Computed values

| Formula | Symmetry | System | Theory | Remark | Result |
|---|---|---|---|---|---|
| GeSi₇ | Cm, no. 8 | - | GFN1-xTB (tight binding) | - | theoretical band gap 0.42 eV |
| lead oxalate | C2/c, no. 15 | (010) plane strained biaxially by +1.6% | r2SCAN+rVV10 | doubtful | hole mass (harmonic mean over directions) 1.644 m_e |